DFT results

bare (111)-oriented copper surface, surface Cu atom (bonded to 9 Cu, and to O of the adsorbate; 0.1 Å above the adsorbate-free surface's top heavy atom; one of 5 alike) beside reacted Ge(OMe)4 (split into C3H9GeO3 (on Cu) and CH3O (on Cu)), adsorbate coverage of 1.14 per nm²
functional: RPBE ΔSCF on r2SCAN+rVV10 geometries
remark: its lab check passed, but had no case like this; other products may be lower
Cu 2p3/2 binding energy (referenced to the Fermi level, calibrated to one measured line): 932.46 eV
ΔBE(Cu 2p3/2) vs. the substrate peak: -0.35 eV